First-principles data

The (010) surface of CrRh5 (Cmmm) (11.2 Å film) was studied in GGA-PBEsol, where its surface energy per unit area equals 2.62 J m⁻².

Within LDA, IrAsTe (001) (P21/c) (15.5 Å film) is found to have a conduction band minimum below the vacuum level of 4.82 eV.

A molybdenum-for-calcium substitution (Mo_Ca) in Ca2SnO4 (calcium tin oxide) (Pbam) (1 in 8) was studied in GGA-PBEsol (remark: doubtful: the moment doesn't fit the electron count, so bands are partly filled on this k-mesh), where its theoretical largest gap near E_F equals 2.230 eV and its theoretical E_gap (HOMO-LUMO) equals 0.000 eV. When undoped Ca2SnO4 (Pbam) is measured, the band gap is 5.05 eV.

A (11-20) slab of Sr-Ir-Cu-Ga compound SrIr2CuGa4 (R-3m) (10.6 Å film) was studied in HSE, where its density of states within about 0.2 eV of the Fermi energy equals 0.333 states/eV per atom.

Within MEAM (force field), a (100) slab of V-Pt compound V7Pt (I4/mmm) (4.2 Å film) is found to have a surface energy per unit area of 2.54 J m⁻².

Within r2SCAN+SOC, a neutral cadmium monovacancy (V_Cd) in a sheet of CdZn2Se3 (cadmium zinc selenide) (36-atom cell, from the pure elements) (remark: doubtful: it includes the strain energy of another functional's geometry) is found to have a ΔE_f of 2.60 eV.

Within r²SCAN, ordered InTe0.5Se0.5 (R-3m) is found to have a density of states within about 0.2 eV of the Fermi energy of 0.483 states/eV per atom and a mean magnitude of the group velocity on the Fermi surface of 7.828 10⁵ m/s.

Within HSE06+D3(BJ), a neutral tellurium monovacancy (V_Te) (site 3 of 3) in ordered HfSe1.4Te0.6 (P3m1) (45-atom cell, from the pure elements) (remark: doubtful: it includes the strain energy of another functional's geometry) is found to have a ΔE_f of 3.57 eV.